1. initially bare InP(110), after adsorbing 16.3 H per nm², reaction H(g) → H(surface), 1.47 nm² cell: RPBE//r²SCAN+rVV10 (remark: r2SCAN+rVV10 missed its lab check on metals; a rebuilt layer, which a real surface needn't reach) cumulative average reaction energy up to this coverage, starting from zero -2.21 eV
2. reaction IrH(PF3)4(g) + 2 SiH2I2(g) → IrSi(s) + SiI4(g) + 4 PF3(g) + 5/2 H2(g): CCSD(T) with measured sublimation enthalpies and rev-vdW-DF2's formation energy of the solid ΔH_298K for the reaction 0.99 eV